Compound  Space group  Functional  Result
Sr₂Ru₄Si₂AsP  Amm2, orthorhombic  LAK  volume per atom 18.9 Å³/atom
RbK₅P₂  P3m1, trigonal  LDA  lowest zone-center optical phonon frequency (negative if imaginary) 53.74 cm⁻¹